First-principles data

Q: What does MS-B86bl give for HfPtNiZn (F4̄3m) (+2% biaxial strain in the (111) plane)?
A: The density of states N(E) averaged over approximately E_F ± 0.2 eV is 0.556 states/eV per atom, the Fermi velocity averaged over the Fermi surface is 5.178 10⁵ m/s, the total energy per atom referenced to zero strain is 9.929 meV/atom and the average in-plane stress (σ_xx + σ_yy)/2 (tensile > 0) is 5.196 GPa.

Q: What does optB88-vdW give for BaAgGa₃ (I4mm)?
A: The density of states N(E) averaged over approximately E_F ± 0.2 eV is 0.433 states/eV per atom.

Q: What does r2SCAN+SOC give for Co2NiMgN (P4/mmm)?
A: The density of states N(E) averaged over approximately E_F ± 0.2 eV is 0.374 states/eV per atom, the maximum local spin moment is 1.487 Bohr magnetons and the maximum magnitude of the site-projected orbital moment is 0.022 Bohr magnetons.

Q: What does MS1 give for ZnNiH₃ (Pm3̄m)?
A: The density of states N(E) averaged over approximately E_F ± 0.2 eV is 0.273 states/eV per atom.

Q: What does HISS give for NbCoGa₂ (P4/mmm) (on the lattice of VCoGa2)?
A: The density of states N(E) averaged over approximately E_F ± 0.2 eV is 0.239 states/eV per atom, the spin polarization near E_F is -26.60 % and the maximum local spin moment is 1.197 Bohr magnetons.

Q: What does r2SCAN+rVV10 give for ZrV₂S₂Se₄ (C2/m)?
A: The density of states N(E) averaged over approximately E_F ± 0.2 eV is 0.426 states/eV per atom, the spin polarization near E_F is 78.77 % and the maximum local spin moment is 1.214 Bohr magnetons.

Q: What does PBEsol+SOC give for TiRhAl (P6₃/mmc)?
A: The density of states N(E) averaged over approximately E_F ± 0.2 eV is 0.700 states/eV per atom.

Q: What does r2SCAN give for ordered Pd₂In₀.₅Ga₀.₅Al₂ (C2/m) (at 6 GPa)?
A: The density of states N(E) averaged over approximately E_F ± 0.2 eV is 0.230 states/eV per atom.

Task: estimate the r2SCAN result for Nb₃Zn₂In (P4/mmm).
Answer: density of states N(E) averaged over approximately E_F ± 0.2 eV 0.464 states/eV per atom

Task: estimate the MN15-L result for InB₃As₄ (R3m) (at 10 GPa).
Answer: density of states N(E) averaged over approximately E_F ± 0.2 eV 0.181 states/eV per atom

Task: estimate the r2SCAN result for TaZnBi (I4/mmm).
Answer: density of states N(E) averaged over approximately E_F ± 0.2 eV 0.313 states/eV per atom

Q: What does HSE06 give for TiCr₅ (C2/m) (-2.4% biaxial strain in the (010) plane)?
A: The density of states N(E) averaged over approximately E_F ± 0.2 eV is 0.463 states/eV per atom, the total energy per atom referenced to zero strain is 14.77 meV/atom and the average in-plane stress (σ_xx + σ_yy)/2 (tensile > 0) is -8.461 GPa.

Q: What does PBEsol+SOC give for Sc₃Ir₂Ag (P4/mmm) (remark: doubtful)?
A: The density of states N(E) averaged over approximately E_F ± 0.2 eV is 0.432 states/eV per atom.

Q: What does r2SCAN+D3(BJ)-ATM give for ZnY2ScN (P4/mmm)?
A: The density of states N(E) averaged over approximately E_F ± 0.2 eV is 0.629 states/eV per atom.

Q: What does LDA give for TaO (P4/nmm)?
A: The density of states N(E) averaged over approximately E_F ± 0.2 eV is 0.588 states/eV per atom and the Fermi velocity averaged over the Fermi surface is 4.366 10⁵ m/s.

Task: estimate the r2SCAN result for Pt2Mo-type VNi2 (Immm) (-1.6% biaxial strain in the (010) plane).
Answer: density of states N(E) averaged over approximately E_F ± 0.2 eV 0.789 states/eV per atom, Fermi velocity averaged over the Fermi surface 3.828 10⁵ m/s, total energy per atom referenced to zero strain 3.884 meV/atom and average in-plane stress (σ_xx + σ_yy)/2 (tensile > 0) -3.650 GPa

Q: What does PBEsol give for TiNb (Fd3̄m)?
A: The density of states N(E) averaged over approximately E_F ± 0.2 eV is 1.942 states/eV per atom, the Fermi velocity averaged over the Fermi surface is 3.364 10⁵ m/s, the orientationally averaged unscreened plasma frequency is 6.563 eV and the mean ρ_0 × λ over crystal directions is 4.713 10⁻¹⁶ Ω m².

Task: estimate the vdW-DF result for TiAuZnSn (Pmmm).
Answer: density of states N(E) averaged over approximately E_F ± 0.2 eV 0.508 states/eV per atom and Fermi velocity averaged over the Fermi surface 4.293 10⁵ m/s

Q: What does r2SCAN-L give for Mo5Al (Cmmm) (on the lattice of Nb5Al)?
A: The density of states N(E) averaged over approximately E_F ± 0.2 eV is 1.028 states/eV per atom.

Task: estimate the vdW-DF3-opt1 result for HfRhPtSi (I4̄m2) (on the lattice of HfRhPtAl).
Answer: density of states N(E) averaged over approximately E_F ± 0.2 eV 0.959 states/eV per atom and Fermi velocity averaged over the Fermi surface 2.211 10⁵ m/s

Q: What does optB86b-vdW+SOC give for MoRu (Pm3̄m) (on the lattice of VRu)?
A: The density of states N(E) averaged over approximately E_F ± 0.2 eV is 1.889 states/eV per atom.

Task: estimate the LDA result for SrPd₂Al₃ (P6/mmm).
Answer: density of states N(E) averaged over approximately E_F ± 0.2 eV 0.608 states/eV per atom

Q: What does GAM give for γ-Nb₄N₃?
A: The density of states N(E) averaged over approximately E_F ± 0.2 eV is 0.421 states/eV per atom.

Task: estimate the AM05 result for MoCu₆Zn (P4/mmm).
Answer: density of states N(E) averaged over approximately E_F ± 0.2 eV 0.709 states/eV per atom